{"formula": "CdY4Zn2Al", "sg": "R-3m, rhombohedral", "xc": "PET-OMAD-S (machine-learned potential)", "bulk modulus B [GPa]": 59}